Simulation summary

LAK on r²SCAN+rVV10 geometries gives Nb-substituted 2H-MoSe2 (P63/mmc, 2% of Mo replaced, N_Nb = 3.2×10²⁰ cm⁻³) (layered bulk crystal, periodic neutral dopants, pristine r2SCAN+rVV10 cell, no SOC) (remark: not checked against measurements) a doped-to-undoped band velocity ratio at the Fermi surface, corrected for supercell band folding of 0.97, a spectral weight retained by the unfolded band at EF of 83 %, a Nb band character at EF of 4.1 % and a host band weight on the substitution site before doping (at the Fermi surface) of 1.4 %. LAK on r²SCAN geometries predicts that tetragonal SnO2 (P42/mnm) doped with 5.7×10²⁰ cm⁻³ Cl (1.04% of the O sites) (ordered neutral dopants, lattice constants fixed at pristine r2SCAN values, dopant site symmetry mm2, SOC neglected) (remark: not checked against measurements; another form is close in energy, and other methods may prefer it) has a doped-to-undoped band velocity ratio at the Fermi surface, corrected for supercell band folding of 0.99, a spectral weight retained by the unfolded band at EF of 98 %, a Cl band character at EF of 0.6 % and a host band weight on the substitution site before doping (at the Fermi surface) of 0.4 %. LAK on r²SCAN geometries predicts that Si3Ge (space group P-4m2) in which Al replaces 1.56% of the Ge atoms (1.9×10²⁰ cm⁻³) (periodically doped ordered alloy, neutral impurities, r2SCAN cell parameters from before doping, excluding SOC) (remark: not checked against measurements) has a doped-to-undoped band velocity ratio at the Fermi surface, corrected for supercell band folding of 0.97, a spectral weight retained by the unfolded band at EF of 81 %, an Al band character at EF of 1.9 % and a host band weight on the substitution site before doping (at the Fermi surface) of 0.5 %. HSE06 on r²SCAN geometries predicts that Ge-substituted InAs (F-43m, 3.7% Ge occupancy on the As site, 6.6×10²⁰ cm⁻³) (periodic dopant array, charge state q = 0, cell fixed to the undoped r2SCAN+rVV10 lattice, no SOC) (remark: not checked against measurements) has a doped-to-undoped band velocity ratio at the Fermi surface, corrected for supercell band folding of 1.01, a spectral weight retained by the unfolded band at EF of 83 %, a Ge band character at EF of 10 % and a host band weight on the substitution site before doping (at the Fermi surface) of 2.7 %. TASK on r²SCAN geometries predicts that heavily phosphorus-doped 3C-SiC (F-43m, doping concentration 1.8×10²¹ cm⁻³, 3.7% Si-site substitution) (periodic dopants in charge state q = 0, undoped lattice parameters from r2SCAN, w/o SOC) (remark: not checked against measurements) has a doped-to-undoped band velocity ratio at the Fermi surface, corrected for supercell band folding of 0.99, a spectral weight retained by the unfolded band at EF of 98 %, a P band character at EF of 6.2 % and a host band weight on the substitution site before doping (at the Fermi surface) of 2.6 %. TASK on r²SCAN geometries gives 7.6×10²⁰ cm⁻³ As-doped SiC (polytype 3C, F-43m, Si-site dopant fraction 1.56%) (periodic dopants in charge state q = 0, undoped lattice parameters from r2SCAN, w/o SOC) (remark: not checked against measurements) a doped-to-undoped band velocity ratio at the Fermi surface, corrected for supercell band folding of 0.99, a spectral weight retained by the unfolded band at EF of 99 %, an As band character at EF of 2.5 % and a host band weight on the substitution site before doping (at the Fermi surface) of 1.1 %. HSE06 on r²SCAN geometries gives Hf-doped In2O3 (Ia-3, 6.25% of In sites substituted, 1.9×10²¹ cm⁻³) (periodically repeated neutral dopants, site with 6 O neighbors and point symmetry 2, r2SCAN lattice constants of the pristine host, no SOC) (remark: not checked against measurements; another form is close in energy, and other methods may prefer it) a doped-to-undoped band velocity ratio at the Fermi surface, corrected for supercell band folding of 0.99, a spectral weight retained by the unfolded band at EF of 96 %, a Hf band character at EF of 1.8 % and a host band weight on the substitution site before doping (at the Fermi surface) of 3.2 %. r²SCAN predicts that heavily boron-doped 3C-SiC (F-43m, doping concentration 1.5×10²¹ cm⁻³, 3.12% C-site substitution) (periodic dopants in charge state q = 0, undoped lattice parameters from r2SCAN, w/o SOC) (remark: not checked against measurements; the mass is rough, as the band is strongly mixed) has a doped-to-undoped band velocity ratio at the Fermi surface, corrected for supercell band folding of 0.97. r²SCAN gives 4H-SiC (P63mc) with In on 6.25% of the C sites (3.0×10²¹ cm⁻³) (periodic array of neutral dopants, site beside 4 Si (hexagonal), at the undoped r2SCAN lattice, site symmetry 3m, no spin-orbit coupling) (remark: not checked against measurements; another form is close in energy, and other methods may prefer it) a band velocity relative to the undoped band's (corrected for the array's band folding, valence band, at the level that one hole per dopant would reach) of 0.74, a spectral weight kept by the valence band after unfolding, at the nominal EF for one hole per dopant of 64 %, a share of the band on In (valence band, at the level that one hole per dopant would reach) of 0.3 % and a share of the band on the replaced atom before doping (valence band, at the level that one hole per dopant would reach) of 4.6 %. r²SCAN on r²SCAN+rVV10 geometries gives 2H-MoS2:V (P63/mmc, 12.5% Mo-site substitution, [V] = 2.3×10²¹ cm⁻³) (layered bulk crystal, periodic neutral dopants, pristine r2SCAN+rVV10 cell, no SOC) (remark: not checked against measurements; the band is ill-defined at some k-points) a doped-to-undoped band velocity ratio at the Fermi surface, corrected for supercell band folding of 1, a spectral weight retained by the unfolded band at EF of 78 %, a V band character at EF of 6.0 % and a host band weight on the substitution site before doping (at the Fermi surface) of 7.7 %. HSE06 on r²SCAN geometries gives SiGe (F-43m) with 6.25% of the Si atoms replaced by Sn (1.5×10²¹ cm⁻³) (periodically doped ordered alloy, neutral impurities, r2SCAN cell parameters from before doping, excluding SOC) (remark: not checked against measurements) a ratio of doped to pristine conduction band velocity where EF would lie with one electron per dopant, corrected for the array's zone folding of 1.01, a fraction of spectral weight remaining in the unfolded conduction band at the one-electron-per-dopant filling level of 98 %, a Sn character of the conduction band at the Fermi level corresponding to one electron per dopant of 4.0 % and a host CB weight on the substitution site before doping (at EF for one electron per dopant) of 3.0 %. HSE06 on r²SCAN geometries gives InAs (F-43m) with 6.25% of the As atoms replaced by Se (1.1×10²¹ cm⁻³) (periodic dopant array, charge state q = 0, cell fixed to the undoped r2SCAN+rVV10 lattice, no SOC) (remark: not checked against measurements) a doped-to-undoped band velocity ratio at the Fermi surface, corrected for supercell band folding of 1, a spectral weight retained by the unfolded band at EF of 95 %, a Se band character at EF of 4.1 % and a host band weight on the substitution site before doping (at the Fermi surface) of 3.0 %. TASK on r²SCAN geometries predicts that InP (F-43m) with Si on 6.25% of the In sites (1.2×10²¹ cm⁻³) (periodic array of neutral dopants, at the undoped r2SCAN+rVV10 lattice, no spin-orbit coupling) (remark: not checked against measurements) has a doped-to-undoped band velocity ratio at the Fermi surface, corrected for supercell band folding of 0.95, a spectral weight retained by the unfolded band at EF of 75 %, a Si band character at EF of 7.8 % and a host band weight on the substitution site before doping (at the Fermi surface) of 3.3 %. LAK on r²SCAN+rVV10 geometries predicts that 2H-WS2 (P63/mmc) with Ta on 4.17% of the W sites (7.7×10²⁰ cm⁻³) (bulk layered crystal, periodic array of neutral dopants, at the undoped r2SCAN+rVV10 lattice, no spin-orbit coupling) (remark: not checked against measurements) has a doped-to-undoped band velocity ratio at the Fermi surface, corrected for supercell band folding of 0.98, a spectral weight retained by the unfolded band at EF of 88 %, a Ta band character at EF of 5.9 % and a host band weight on the substitution site before doping (at the Fermi surface) of 2.9 %. LAK on r²SCAN geometries gives 3C-SiC (F-43m) with Al on 3.7% of the Si sites (1.8×10²¹ cm⁻³) (periodic array of neutral dopants, at the undoped r2SCAN lattice, no spin-orbit coupling) (remark: not checked against measurements) a doped-to-undoped band velocity ratio at the Fermi surface, corrected for supercell band folding of 0.90, a spectral weight retained by the unfolded band at EF of 85 %, an Al band character at EF of 3.8 % and a host band weight on the substitution site before doping (at the Fermi surface) of 1.0 %. r²SCAN gives Zn-substituted InAs (F-43m, 3.12% Zn occupancy on the In site, 5.6×10²⁰ cm⁻³) (periodic dopant array, charge state q = 0, cell fixed to the undoped r2SCAN+rVV10 lattice, no SOC) (remark: not checked against measurements) a doped-to-undoped band velocity ratio at the Fermi surface, corrected for supercell band folding of 0.99, a spectral weight retained by the unfolded band at EF of 98 %, a Zn band character at EF of 1.4 % and a host band weight on the substitution site before doping (at the Fermi surface) of 0.8 %.